Computed values

- Pa7LiP4S12 (space group P1): r2SCAN, on the structure from r2SCAN+rVV10 optical relative permittivity at the r²SCAN level 13.08